First-principles data

| compound | symmetry | case | theory | remark | result |
|---|---|---|---|---|---|
| β-Ga2O3 | C2/m | Be on Ga's site next to In on Ga's site, charge 0, spin 1/2, on the Ga site with 4 O at a mean 1.84 Å and the Ga site with 6 O at a mean 2.00 Å, about C1 symmetry, nucleus: Ga with 6 O at 1.91 to 2.10 Å, 2.1 Å from the atom with the most spin | PBEsol on HSE06 geometries | the isotropic part lacks core polarization | A_iso(⁶⁹Ga) -44.3 MHz; dipolar hyperfine coupling T(⁶⁹Ga) (A∥ = A_iso + 2T) -0.75 MHz |
| periclase (MgO) | - | missing Mg atom neighboring a B dopant on a Mg site, charge 0, spin 1/2, about Cs symmetry, nucleus: Mg with 6 O at 2.00 to 2.23 Å, 2.23 Å from the atom with the most spin | HSE06 | HSE06, which gave the structure, may spread the hole too far; the isotropic part lacks core polarization | isotropic HFCC of magnesium-25 5.97 MHz; ²⁵Mg axial hyperfine parameter b (A∥ = a + 2b) -0.80 MHz |
| Ir at an Ti site in a-Ti42C17N41 | - | mean across local environments, one per site | r2SCAN | not checked against measurements; a learned potential made the glass; only 2 sites gave a value; sites were chosen for an easy hop of the host's atom | solute–vacancy binding energy for an adjacent Ti vacancy (positive = attraction) -0.75 eV; vacancy-mechanism activation energy referenced to Ti self-diffusion, ΔE_m − E_b with E_b positive for attraction 0.13 eV |
| isolated slab with 8 metal-atom layers built from bulk ferroelectric Pca21 ZrO2 in the (110) orientation | - | P ∥ c, 3 × (O → 2 F) per face, 37 Å² cell | r²SCAN+rVV10 | not checked against measurements; it may have no barrier to the lower form; only metastable; the k-mesh can miss a band edge | two-surface average ionization energy (IE) 9.73 eV; EA (average of both surfaces) 5.27 eV |
| amorphous SiO2 with an amorphous Al2O3 overlayer | - | Si atom (bonded to 3 O at 1.61 to 1.64 Å and 1 Si at 2.44 Å; 1.4 Å from the defect's centre; 4.3 Å into the amorphous SiO2 from the interface) at an O vacancy (charge 0; 4.8 Å into the amorphous SiO2 from the interface) in a stack | r²SCAN ΔSCF on HSE06 geometries | atoms' shifts narrowly missed their lab check; one small model of the interface; the frozen core made Si's shifts 12% too large in test molecules | ΔBE(Si 2p) vs. the interior mean of defect-free amorphous SiO2 -0.76 eV |
| CH2OH adsorbed on a (111) iridium surface already carrying 1.9 acetylacetonate groups per square nanometer | - | 1.61 nm² cell, acac: acetylacetonate | rev-vdW-DF2 | - | shortest adsorbate-to-substrate C–Ir bond distance 2.10 Å; shortest adsorbate-to-substrate O–Ir bond distance 2.19 Å; intra-adsorbate C–H bond length 1.10 Å; intra-adsorbate C–O bond length 1.47 Å; intra-adsorbate O–H bond length 1.01 Å |
| decomposition of adsorbed SiH3Cl to adsorbed SiH2Cl and adsorbed H on silicon-terminated C54 TiSi2(111) with 5.9 preadsorbed iodine atoms per square nanometer | - | periodic surface cell of 1.36 square nanometres | rev-vdW-DF2 | this method missed its lab check on clean surfaces' barriers; the layer has a lower arrangement that the search missed; the saddle has no imaginary mode on a rigid slab; the surface itself rearranges; the layer rearranges into a higher form than its reference, and a lower one may exist; any barrier to entering the layer is left out | saddle-point energy with respect to the gaseous reactant 0.20 eV |
| quartz (SiO2) | P3221 | missing O atom neighboring a C dopant on a Si site, μ_tot(q = +1) = 1 μB, μ_tot(q = 0) = 0 μB, q = +1 in a metastable atomic configuration | HISS + one-dimensional multiphonon theory with HSE06 coupling | one charge is never the lowest (negative U); one vibration describes it poorly; from an extrapolated curve; near or past the s-wave limit, so it only shows fast capture; such values missed their lab check badly, and real capture can be far faster | direct non-radiative multiphonon capture cross-section for holes at 300 K, defect initially in charge state 0 2e-14 cm² |
| In-Zn-O in the amorphous phase (In:Zn at. ratio 1:3) | - | Zn atom (with a share of the trapped electrons; neighbours O at 1.93, 1.95 and 2.08 Å; nearest metal Zn at 2.44 Å; 1.69 Å from the defect) at an O vacancy with one H 3.7 Å away (charge -1; as H on metal; the missing O was bonded to 4 Zn; the metals nearest to the vacant site are Zn at 1.3 Å, Zn at 1.7 Å, Zn at 1.7 Å, Zn at 2.8 Å and In at 3.3 Å) | LAK ΔSCF on r²SCAN geometries | not checked against measurements; a learned potential made the glass; it may ionize in a larger cell; metals trap two of the electrons, and in HSE06 such forms are almost never as stable as charge +1; includes a lasting rearrangement of the glass; without the cell's charged background, about 0.2 eV higher per unit of positive charge | Zn 2p chemical shift in binding energy, referenced to the average of all Zn sites in the defect-free film -0.33 eV |
| O vacancy near the interface of HfO2/SiO2 on Si(001) (model 2) | - | interface 3 (2nd SiO2/HfO2) + 0.3 Å into a-HfO2, site with 3 bonded Hf | HSE06 | one site in one model; one charge is only metastable; the glass itself may hold the carrier; the defect moves or rebonds away from this site; not converged with the cell's size; a lower structure may be missing; this method missed its lab check; includes rebonding | mass-weighted structural difference between the equilibrium geometries in charge states +2 and 0 25.6 amu^½ Å |
| In-Ga-O in the amorphous phase (In:Ga at. ratio 2:1) | - | In atom (bonded to 6 O at 2.10 to 2.45 Å), quenched, defect-free, sample ID 7 | r²SCAN with semicore states | such values missed their lab check, which had only other elements; a learned potential made the glass | ¹¹⁵In NQCC (C_Q) 261 MHz |
| gas-phase reaction Ir(EtCp)(CO)2 + CH3 → Ir(cyclo[C(CH2CH2)CHCHCHCH])(CO)2 + CH4 | - | - | r²SCAN-D4//ωB97X-D3(BJ) | the same calculation in ωB97M-V missed its lab check on transition metals' reaction enthalpies | reaction enthalpy ΔH_r (298 K) -17.0 kJ/mol |